First-principles data

formula, symmetry, functional, calculated band-gap energy [eV]
LiNa3I4, I-42m, r2SCAN+rVV10, 4.43